{"compound": "tetragonal Sc₃ZrGa₁₂", "space_group": "P4/mmm", "method": "r2SCAN", "plasma frequency [eV]": 6.10, "rms Fermi velocity [×10⁵ m/s]": 8.28, "resistivity times mean free path [×10⁻¹⁶ Ω m²]": 12.0, "lowest plasma frequency [eV]": 6.04, "highest plasma frequency [eV]": 6.13, "resistivity times mean free path along best axis [×10⁻¹⁶ Ω m²]": 11.8}
{"compound": "BaRuIn3", "space_group": "Pm-3m", "method": "r2SCAN", "electrons per atom (filled shells, Ba 5p)": 5.9, "band centre from the Fermi level (filled shells, Ba 5p) [eV]": -14.41, "electrons per atom (filled shells, Ru 4d)": 7.6, "band centre from the Fermi level (filled shells, Ru 4d) [eV]": -2.39, "electrons per atom (filled shells, In 5s)": 1.3, "band centre from the Fermi level (filled shells, In 5s) [eV]": -5.62}
{"compound": "PaPuV2O8", "space_group": "P1", "method": "r2SCAN+U", "volume [Å³/atom]": 11.8}
{"compound": "triclinic C₈H₁₀F₃N₃O₄", "space_group": "P1", "method": "r2SCAN+rVV10 shifted to the HSE06 gap", "refractive index at 589 nm (at 35° from b)": 1.56, "refractive index at 589 nm (at 36° from c)": 1.62, "refractive index at 589 nm (at 51° from a)": 1.65}
{"compound": "tetragonal BaEu", "space_group": "P4/nmm", "system": "europium-151 Mössbauer spectra", "method": "r2SCAN", "isomer shift against EuF3 (Eu) [mm/s]": -6.6, "quadrupole coupling (Eu) [mm/s]": 5.66, "field gradient Vzz (Eu) [×10²¹ V/m²]": 4.50, "field gradient's asymmetry (Eu)": 0.00}
{"compound": "La2Au5Al5", "space_group": "Pmmm", "method": "r2SCAN", "calculated band gap [eV]": 0.00}
{"compound": "tetragonal LaSc", "space_group": "P4/mmm", "method": "r2SCAN", "mean Bader charge (La) [e]": 0.28, "mean Bader charge (Sc) [e]": -0.28}
{"compound": "hexagonal PuOs₃B₂", "space_group": "P6/mmm", "method": "r2SCAN", "energy of formation [eV/atom]": -0.33}
{"compound": "Sr2YPd4Ge3", "space_group": "P-4m2", "method": "r2SCAN", "reflectance (450 nm) [%]": 42, "reflectance (550 nm) [%]": 48, "reflectance (633 nm) [%]": 52, "reflectance (650 nm) [%]": 52}
{"compound": "VMnCo2", "space_group": "Fm-3m", "method": "r2SCAN", "absorption of a small sphere in water (400 to 700 nm) [μm²/μm³]": 7.4, "absorption of a small sphere in water (700 to 1350 nm) [μm²/μm³]": 2.7}
{"compound": "tetragonal HfIr₂Si₂", "space_group": "I4/mmm", "method": "r2SCAN", "states at the Fermi level [per eV per atom]": 0.29}
{"compound": "tetragonal Sr₂AgIn₇", "space_group": "P4̄m2", "method": "r2SCAN", "field gradient Vzz (Sr) [×10²¹ V/m²]": 1.85, "field gradient's asymmetry (Sr)": 0.92, "quadrupole coupling size (Sr) [MHz]": 13.6, "highest NQR line (Sr) [MHz]": 2.11, "field gradient Vzz (Ag) [×10²¹ V/m²]": -4.58, "field gradient's asymmetry (Ag)": 0.00}
{"compound": "tetragonal Y₅Ir₂Ag", "space_group": "I4/mcm", "method": "r2SCAN", "states at Fermi level with spin-orbit coupling [per eV per atom]": 0.71}
{"compound": "orthorhombic Cu₄O(PO₄)₂", "space_group": "Pnma", "method": "r2SCAN", "elastic constant (C11) [GPa]": 328, "elastic constant (C12) [GPa]": 77.1, "elastic constant (C13) [GPa]": 69.2, "elastic constant (C22) [GPa]": 154, "elastic constant (C23) [GPa]": 80.8, "elastic constant (C33) [GPa]": 119}
{"compound": "orthorhombic ScZr₃Ir₂", "space_group": "Pmc2₁", "method": "r2SCAN", "mean Bader charge (Sc) [e]": 1.52, "mean Bader charge (Zr) [e]": 1.44, "mean Bader charge (Ir) [e]": -2.92}
{"compound": "monoclinic Sc₆AlP₂Se₃", "space_group": "C2/m", "method": "r2SCAN", "states at the Fermi level per eV per atom of its element (Sc 3d)": 0.48, "states at the Fermi level per eV per atom of its element (Al 3p)": 0.37, "states at the Fermi level per eV per atom of its element (P 3p)": 0.049, "states at the Fermi level per eV per atom of its element (Se 4p)": 0.066}
{"compound": "tetragonal Sr₂PtGa₄Ge₃", "space_group": "P4̄m2", "method": "r2SCAN", "energy of formation [eV/atom]": -0.49}
{"compound": "triclinic C₂₁H₂₄O₈S₂", "space_group": "P1", "method": "r2SCAN+rVV10", "mean Bader charge (C) [e]": 0.12, "mean Bader charge (H) [e]": 0.06, "mean Bader charge (O) [e]": -1.23, "mean Bader charge (S) [e]": 2.94}
{"compound": "monoclinic C₅H₁₀N₂O₂", "space_group": "P2₁/c", "method": "r2SCAN", "r2SCAN gap without the coupling [eV]": 4.60}
{"compound": "orthorhombic Nb₂NiS₄", "space_group": "Pnnm", "method": "r2SCAN", "remark": "metallic, and in good metals electrons carry most of the heat", "bulk over shear modulus": 1.51, "longitudinal sound speed [km/s]": 6.11, "transverse sound speed [km/s]": 3.62, "mean sound speed [km/s]": 4.01, "Debye temperature [K]": 468, "minimum lattice thermal conductivity [W/(m K)]": 1.1}
{"compound": "monoclinic La₃SbPN", "space_group": "P2₁/m", "method": "r2SCAN+rVV10", "electrons per atom (filled shells, La 5d)": 1.8, "band centre from the Fermi level (filled shells, La 5d) [eV]": -2.42, "electrons per atom (filled shells, La 4f)": 0.2, "band centre from the Fermi level (filled shells, La 4f) [eV]": -1.63, "electrons per atom (filled shells, Sb 5s)": 1.6, "band centre from the Fermi level (filled shells, Sb 5s) [eV]": -8.32}
{"compound": "monoclinic CaSnI₄", "space_group": "P2/m", "method": "r2SCAN+SOC", "valence spin splitting [meV]": 0.00, "valence spin splitting coefficient α [eV Å]": 0.00, "conduction spin splitting [meV]": 0.00, "conduction spin splitting coefficient α [eV Å]": 0.00}
{"compound": "tetragonal CsNaO", "space_group": "P4/nmm", "method": "r2SCAN+rVV10", "volume [Å³/atom]": 20.4}
{"compound": "rhombohedral Sc₂Ga₂Te", "space_group": "R3̄m", "method": "r2SCAN", "states at the Fermi level [per eV per atom]": 0.16}
{"compound": "monoclinic Ni₇Si₈", "space_group": "P2/m", "method": "r2SCAN", "states at the Fermi level per eV per atom of its element (Ni 3d)": 0.32, "states at the Fermi level per eV per atom of its element (Si 3p)": 0.22}
{"compound": "orthorhombic Rb₃AgSi₄", "space_group": "Pmmn", "method": "r2SCAN", "energy of formation [eV/atom]": -0.11}
{"compound": "monoclinic Sr₆Pt₂N", "space_group": "P2₁/c", "method": "r2SCAN", "states at the Fermi level per eV per atom of its element (Sr 4d)": 0.41, "states at the Fermi level per eV per atom of its element (Pt 5d)": 0.078, "states at the Fermi level per eV per atom of its element (N 2p)": 0.31}
{"compound": "rhombohedral Rb₃K₃SrI₈", "space_group": "R3̄m", "method": "r2SCAN+SOC", "valence spin splitting [meV]": 0.00, "valence spin splitting coefficient α [eV Å]": 0.00, "conduction spin splitting [meV]": 0.00, "conduction spin splitting coefficient α [eV Å]": 0.00}
{"compound": "tetragonal Ba₂CaTe₂", "space_group": "P4/mbm", "method": "HSE06", "calculated band gap [eV]": 0.00}
{"compound": "tetragonal CuGeAs₂", "space_group": "I4̄2d", "method": "r2SCAN", "colour CIELAB (L*)": 61, "colour CIELAB (a*)": 1, "colour CIELAB (b*)": -6, "colour CIELAB (C*)": 6}
{"compound": "tetragonal Ir₅Pt₄", "space_group": "I4/mmm", "method": "r2SCAN", "bulk modulus [GPa]": 323}
{"compound": "PdCuAl3", "space_group": "P3m1", "method": "r2SCAN", "unscreened plasma energy of free electrons [eV]": 5.89, "least unscreened plasma energy over polarisations [eV]": 5.19, "lowest plasmon [eV]": 16.65, "sunlight absorbed by an opaque piece [%]": 43, "daylight through a 10 nm film [%]": 22, "width of hyperbolic range [eV]": 0.00}